We ran GGA-PBE on Rh2Ir3Si3 in Pbam (no spin) and found that its enthalpy of formation is -0.6 eV atom⁻¹. We ran r²SCAN on URb2PoO6 in Fm-3m and found that its magnetic moment per atom is 0.0 μB per atom. When PbKF3 in Cmcm is calculated with r2SCAN+rVV10, the volume is 18 Å3/atom. When Ni(OH)4 in Aea2 is calculated with r2SCAN+U+rVV10, the enthalpy of formation is -0.9 eV atom⁻¹. When β-Li3Sb is calculated with r²SCAN, the magnetic moment per atom is 0.0 μB per atom. When Heusler AlTaNi2 is calculated with r²SCAN, the mass density is 10.34 g/cc, the energy relative to competing phases is 8 meV per atom, the atomisation energy per atom is 5.69 eV atom⁻¹ and the DOS at the Fermi level is 0.51 per eV per atom. When Ni3MnN in Pm-3m (transition: Curie) is calculated with PBE linear response, Monte Carlo, the Curie point from linear-response theory is 124 K. We ran r²SCAN on Mg3BN3 in P-6m2 and found that its magnetic moment per atom is 0.0 μB per atom. We ran r²SCAN on K15Pb2 in I4/mmm and found that its volume is 66 Å3/atom. When MoMn2MgO6 in R3 is calculated with r²SCAN, the enthalpy of formation is -2.3 eV atom⁻¹. When Pd4KB4 in I4/m is calculated with GGA-PBE, the mass density is 6.75 g/cc, the energy relative to competing phases is 163 meV per atom, the atomisation energy per atom is 4.55 eV atom⁻¹ and the DOS at the Fermi level is 0.36 per eV per atom. When ReRuO4 in P21 is calculated with r²SCAN, the mass density is 9.12 g/cc, the energy relative to competing phases is 41 meV per atom, the atomisation energy per atom is 5.63 eV atom⁻¹ and the DOS at the Fermi level is 0.26 per eV per atom. We ran r²SCAN on V2CdMgO6 in P21/m and found that its B0 is 103 GPa. We ran r2SCAN+rVV10 on MgHg3Se4 in R3m and found that its volume is 28 Å3/atom. When AuNi4Eu in F-43m is calculated with r²SCAN, the maximum magnetic moment on an individual atom is 6.55 Bohr magnetons, the magnetization is 0.62 T and the magnitude of the spin polarisation of the Fermi-level density of states is 87 %. When CuPdF6 in R-3 is calculated with r²SCAN, the volume is 12 Å3/atom. We ran HSE on Cs2SnSiI6 in I4/m and found that its calculated band gap is 0.2 eV. When ZrPbF6 in Cmme is calculated with PBE0, the calculated band gap is 7.2 eV. When CaCdSi2O8H4 in P1 is calculated with r2SCAN, on the structure from r2SCAN+rVV10, of the electrons alone, the r2SCAN refractive index is 1.719 and the optical birefringence from the r2SCAN functional is 0.021. When SnMgLaH in P-6m2 is calculated with GGA-PBE, the volume is 21 Å3/atom. We ran r²SCAN on FeLu6Sb2 in P-62m and found that its mass density is 9.93 g/cc, its energy relative to competing phases is -19 meV per atom, its atomisation energy per atom is 4.55 eV atom⁻¹ and its DOS at the Fermi level is 0.56 per eV per atom. When Fe2RbF6 in Imma is calculated with r²SCAN, the enthalpy of formation is -2.7 eV atom⁻¹. We ran r2SCAN+rVV10 on HgK2Br4 in Fd-3m and found that its calculated minimum direct band gap is 2.65 eV. When CuGaTe2 in Pna21 is calculated with HSE, the calculated minimum direct band gap is 1.46 eV. As measured, CuGaTe2 (chalcopyrite, I-42d) has a band gap of 1.23 eV. When AuBa2As in Cmcm is calculated with r²SCAN, the calculated band gap is 0.0 eV. When Li3(CO3)F in P63mc is calculated with r²SCAN, the enthalpy of formation is -2.2 eV atom⁻¹. When Ir5Eu in P6/mmm is calculated with r²SCAN, the shear modulus is 96 GPa and the modulus of elasticity in tension is 253 GPa. We ran HSE on α-WNbLiO6 and found that its calculated band gap is 4.0 eV. We ran r²SCAN on Fe3Mn3O8 in R-3m and found that its volume is 11 Å3/atom. We ran r2SCAN+rVV10 on β-RbSiH3 and found that its magnetic moment per atom is 0.0 μB per atom. We ran HSE on Mg4NaAs3 in R-3m and found that its calculated minimum direct band gap is 1.66 eV. When rhombohedral CrCl3 in R-3 is calculated with r2SCAN+rVV10, the layer exfoliation energy is 12.9 meV/Å².